First-principles data

At the LAK on r2SCAN geometries level, an O atom (bonded to 4 Zn at 1.93 to 2.07 Å) in a-In-Zn-O (cation ratio In:Zn = 1:3) (defect-free, melt-quenched sample 7) (remark: such values missed their lab check; a learned potential made the glass) shows a ¹⁷O quadrupolar coupling constant C_Q of -1.35 MHz.